LaAlB₂O₆ [R3̄]; HSE06; calculated largest spacing between adjacent energy levels near the Fermi level 7.176 eV; calculated energy of the lowest unoccupied state relative to the highest occupied state 7.176 eV
rutile vanadium dioxide, ruthenium incorporated on the vanadium sublattice, dopant: Ru, 12.5%; HSE03 (remark: doubtful); net μ_spin per cell 5 μ_B; largest on-site spin moment 1.431 μ_B
ScZr4Se8 [R-3m], neutral Zr vacancy (site 1 of 2), 26-atom cell, from the pure elements; HSE06 (remark: doubtful: it includes the strain energy of another functional's geometry); defect formation enthalpy ΔHf 1.94 eV
Ta4SnC2P [P-6m2], (11-20) surface, 6.5 Å film; WC; work function Φ 4.07 eV
BaCaZn, thin film exposing the (100) face, thickness: approx. 14 Å, indexing: ordered cell; r2SCAN; DOS within ~0.2 eV of EF 0.935 states/eV per atom
SrRuZnP [P4/nmm], neutral zinc-site vacancy, 32-atom cell, chemical potentials of the pure elements; HSE06 (remark: doubtful: it includes the strain energy of another functional's geometry); defect formation enthalpy ΔHf 0.49 eV
MnC₆N₆H₈O₂ [C2/m], neutral hydrogen-site vacancy (site 3 of 3), 46-atom cell, chemical potentials of the pure elements; optB88-vdW (remark: doubtful: it includes the strain energy of another functional's geometry); defect formation enthalpy ΔHf 2.16 eV
inverse spinel nickel gallate [Imma], nitrogen incorporated on the oxygen sublattice (next to 3 Ga and 1 Ni), 1/16 substitution; N12 (remark: not the ground state); net μ_spin per cell 7 μ_B; largest on-site spin moment 1.500 μ_B
ZrTa3Nb4 [P4/mmm], neutral Zr vacancy, 32-atom cell, from the pure elements; rev-vdW-DF2 (remark: doubtful: it includes the strain energy of another functional's geometry); defect formation enthalpy ΔHf 2.08 eV
Si₇C₄Ge₃ [R3], neutral silicon-site vacancy (next to 3 C), 42-atom simulation cell; RS-DDH; calculated largest spacing between adjacent energy levels near the Fermi level 0.719 eV; calculated energy of the lowest unoccupied state relative to the highest occupied state 0.719 eV
Ba4SbAsH2 [Imma]; r2SCAN; conduction-band effective mass 0.27 mₑ
Ti12PtIn3 [P4/mmm], neutral Ti vacancy (site 2 of 5), 32-atom cell, from the pure elements; PBEsol; defect formation enthalpy ΔHf 1.85 eV